Calculated properties

Calculations on the (111) surface of HfRh3 (Pm-3m) (9.1 Å film) with WC yield an average DOS within approximately ±0.2 eV of the Fermi level of 1.043 states/eV per atom. With r2SCAN meta-GGA, we obtain for a (110)-oriented L10 PtPd surface (film 5.8 angstroms in thickness) an average DOS within approximately ±0.2 eV of the Fermi level of 1.808 states/eV per atom. Calculations on a two-dimensional (2D) nanosheet of WNbS4 (Cm) (2 monolayers) with RPBE yield an average DOS within approximately ±0.2 eV of the Fermi level of 0.460 states/eV per atom. Calculations on the (010) surface of Ti2CN (Pmmn) (4.2 Å film) with DFT (PBEsol) yield an average DOS within approximately ±0.2 eV of the Fermi level of 0.399 states/eV per atom. Calculations on a thin film exposing the (001) face of nickel diarsenide (thickness t ≈ 9 Å) with DFT (PBE) yield an average DOS within approximately ±0.2 eV of the Fermi level of 0.487 states/eV per atom. With DFT (PBE), we obtain for PtIrGeSi (Pmc21) an average DOS within approximately ±0.2 eV of the Fermi level of 0.147 states/eV per atom. Calculations on molybdenum (Im-3m) with LDA (VWN) yield an average DOS within approximately ±0.2 eV of the Fermi level of 0.633 states/eV per atom and a mean magnitude of the group velocity on the Fermi surface of 7.848 10⁵ m/s. With DFT (PBE), we obtain for a (001)-oriented CrB-type calcium monosilicide surface (Cmcm) (film 3.9 angstroms in thickness) an average DOS within approximately ±0.2 eV of the Fermi level of 1.225 states/eV per atom. Calculations on CdGePAs (R3m) with DFT (PBE) yield an average DOS within approximately ±0.2 eV of the Fermi level of 0.185 states/eV per atom. Calculations on a two-dimensional (2D) nanosheet of nickel selenide (P4/nmm) (2 monolayers) with PBE+D3(BJ) yield an average DOS within approximately ±0.2 eV of the Fermi level of 1.209 states/eV per atom. With DFT (PBEsol), we obtain for a (110)-oriented alpha-iron surface (film 11.8 angstroms in thickness) an average DOS within approximately ±0.2 eV of the Fermi level of 1.056 states/eV per atom, a spin polarization ratio near the Fermi energy of 23.93 % and a maximum atom-resolved spin moment of 2.423 μB. Calculations on the (100) surface of θ-Al2Cu (I4/mcm) (11.9 Å film) with PW91 yield an average DOS within approximately ±0.2 eV of the Fermi level of 0.397 states/eV per atom. Calculations on a thin film exposing the (010) face of tantala (thickness ≈ 13 Å, S substituted for the outermost O) with DFT (PBEsol) yield an average DOS within approximately ±0.2 eV of the Fermi level of 0.279 states/eV per atom. Calculations on a (110)-oriented Heusler AlNi2Mn surface (film 6.1 angstroms in thickness) with DFT (PBEsol) yield an average DOS within approximately ±0.2 eV of the Fermi level of 0.620 states/eV per atom, a spin polarization ratio near the Fermi energy of -22.56 % and a maximum atom-resolved spin moment of 3.438 μB. Calculations on a (100)-oriented MoW surface (Cmmm) (film 9.4 angstroms in thickness) with PW91 yield an average DOS within approximately ±0.2 eV of the Fermi level of 0.959 states/eV per atom. With DFT (PBEsol), we obtain for Al2NiRu (P4/mmm) an average DOS within approximately ±0.2 eV of the Fermi level of 0.346 states/eV per atom and a mean magnitude of the group velocity on the Fermi surface of 5.357 10⁵ m/s. Calculations on a (100)-oriented Hf3Si2 surface (P4/mbm) (film 3.5 angstroms in thickness) with DFT (PBEsol) yield an average DOS within approximately ±0.2 eV of the Fermi level of 1.250 states/eV per atom. With optB88-vdW, we obtain for a two-dimensional (2D) nanosheet of WTaSe4 (C2/m) (2 monolayers) an average DOS within approximately ±0.2 eV of the Fermi level of 0.529 states/eV per atom. With DFT (PBE), we obtain for NiAs-type titanium monosulfide an average DOS within approximately ±0.2 eV of the Fermi level of 0.582 states/eV per atom and a mean magnitude of the group velocity on the Fermi surface of 2.793 10⁵ m/s. With DFT (PBE), we obtain for the (11-20) surface of TaCu (R-3m) (7.0 Å film) an average DOS within approximately ±0.2 eV of the Fermi level of 0.853 states/eV per atom. Calculations on Bi2NiPd (P-3m1) with DFT (PBEsol) yield an average DOS within approximately ±0.2 eV of the Fermi level of 0.605 states/eV per atom, a mean magnitude of the group velocity on the Fermi surface of 6.444 10⁵ m/s, a Hill shear modulus of 32.30 GPa, a Young's modulus E in the Hill approximation of 87.61 GPa, a C11 of 134.4 GPa and a C12 of 82.50 GPa. Calculations on a (110)-oriented TiCo surface (Pm-3m) (film 6.2 angstroms in thickness) with r2SCAN meta-GGA (remark: doubtful) yield an average DOS within approximately ±0.2 eV of the Fermi level of 0.663 states/eV per atom. Calculations on a thin film exposing the (001) face of titanium monosilicide (thickness ≈ 10 Å, Al substituted for the outermost Si) with DFT-LDA yield an average DOS within approximately ±0.2 eV of the Fermi level of 0.919 states/eV per atom, a spin polarization ratio near the Fermi energy of -5.18 % and a maximum atom-resolved spin moment of 0.400 μB. With DFT (PBEsol), we obtain for Ni4Pd2Fe (C2/m) an average DOS within approximately ±0.2 eV of the Fermi level of 1.233 states/eV per atom, a spin polarization ratio near the Fermi energy of -73.53 % and a maximum atom-resolved spin moment of 2.910 μB.